DFT-PBEsol run on Gadox (gadolinium oxysulfide), (10-11) surface plane, 5.9 Å film finished: largest single-site spin moment (m_max) = 6.841 μ_B
DFT (LDA) run on (1 0 0) VNi3 surface (space group Pmmn), 8.1 Å film (remark: doubtful: it includes the strain energy of another functional's geometry) finished: surface energy = 2.7 J/m^2